DFT results

MoTa2S5Se (Cm)
functional: r2SCAN+D3(BJ)
average bond length from Ta to its 6 closest atoms: 2.474 Å

Fe2Co (P-3m1), (10-10) surface, 10.3 Å film
functional: r2SCAN
density of states N(E) averaged over approximately E_F ± 0.2 eV: 0.433 states/eV per atom
spin polarisation in the vicinity of the Fermi level: -40.36 %
maximum local spin moment: 3.123 μB

BaSrIrGa intermetallic (R3m)
functional: r2SCAN+SOC
remark: doubtful: it includes the strain energy of another functional's geometry
heat of formation: -0.47 eV per atom

Ti2NbSn intermetallic (Fm-3m), Sn-site In, 1 in 8
functional: LDA (VWN)
density of states N(E) averaged over approximately E_F ± 0.4 eV: 0.821 states/eV per atom

palladium niobium sulfide PdNb2S6 (C2/m), S-site N (site 1 of 3), 1 in 18
functional: rVV10
substitutional energy: 2.21 eV

RbRuCl6 (R-3m), F substituting for Cl, 1 in 24
functional: r2SCAN-L
total spin magnetic moment of the cell: 0.000 μB
maximum local spin moment: 1.927 μB

Rb3AuSn4 intermetallic (Pmmn), (100) surface plane, 10.6 Å film
functional: PBEsol
remark: doubtful: the gap is so narrow that the bands may be crossed or inverted
computed smallest valence-to-conduction band gap at the same k-point: 0.098 eV

HfTa3C2As2 (P3m1)
functional: PBEsol
density of states N(E) averaged over approximately E_F ± 0.4 eV: 0.264 states/eV per atom

Hg2CdSeTe2 (Cmc2_1), (010) surface plane, 11.7 Å film
functional: r2SCAN
electron affinity: 4.44 eV

cesium lead indium chloride CsPbInCl6 (P312), Pb-site Al, 1 in 6
functional: PBEsol
cell length a: 7.003 Å
unit cell dimension c: 7.419 Å
average distance from the impurity site to the 6 nearest atoms: 2.332 Å
ΔV_atom/V_atom: -3.191 %

Hf5S2Se6Te2 (P3m1)
functional: HSE06+D3(BJ)
remark: doubtful: the average over energy may be far from the value at the Fermi level itself, and can even change the other way
density of states N(E) averaged over approximately E_F ± 0.4 eV: 0.128 states/eV per atom

Cu4Ca2GeAs3 (P-4m2)
functional: r2SCAN
density of states N(E) averaged over approximately E_F ± 0.4 eV: 0.267 states/eV per atom

nickel phosphide Ni12P5 (P-1), neutral missing Ni atom (12-fold site), 34-atom cell
functional: HSE06
density of states N(E) averaged over approximately E_F ± 0.4 eV: 0.361 states/eV per atom

TiMnRh2 (P4/mmm), (110) surface, 8.7 Å film
functional: PBEsol
vacuum work function: 4.63 eV

MgY2Rh3 intermetallic (P-3m1), Rh-site Pd (next to 4 Mg and 4 Y), 1 in 18
functional: HSE06
substitutional energy: -0.18 eV

cadmium selenide CdSe (Pmmn), Se-site P (site 1 of 2), 1 in 12
functional: PBEsol
substitutional energy: 1.91 eV

barium lanthanum bismuth selenide Ba15LaBi4Se8 (Pm)
functional: r2SCAN+SOC
density of states N(E) averaged over approximately E_F ± 0.4 eV: 0.680 states/eV per atom

Mg3Y3Ir2Zn intermetallic (P31m), Y-site La, 1 in 9
functional: vdW-DF-cx
density of states N(E) averaged over approximately E_F ± 0.4 eV: 0.638 states/eV per atom

MgV2Ga4 intermetallic (I4/mmm)
functional: vdW-DF
density of states N(E) averaged over approximately E_F ± 0.4 eV: 0.573 states/eV per atom

LiAg2BiCl6 (R3), neutral Ag vacancy (site 1 of 2), 30-atom cell
functional: PBEsol
average outward movement of the atoms coordinating the defect site: 0.014 Å
max. displacement of host atoms: 0.885 Å

Mn4AlSnC2 (P-6m2), neutral Al vacancy, 32-atom cell
functional: PBEsol
remark: not the ground state
density of states N(E) averaged over approximately E_F ± 0.4 eV: 0.740 states/eV per atom
spin polarisation in the vicinity of the Fermi level: -17.65 %
maximum local spin moment: 1.864 μB

TiCo (Cmcm)
functional: r2SCAN
density of states N(E) averaged over approximately E_F ± 0.4 eV: 0.592 states/eV per atom

V12ZnHg3N2 (I4mm)
functional: SevenNet-0 (machine-learned potential)
speed of sound (shear waves, polycrystal): 2.240 km/s
Θ_D (elastic): 314.1 K

ruthenium copper oxide RuCu2O5 (C2/m), neutral Ru-on-Cu antisite defect (4-fold site), 32-atom cell
functional: r2SCAN+D3(BJ)
density of states N(E) averaged over approximately E_F ± 0.4 eV: 0.586 states/eV per atom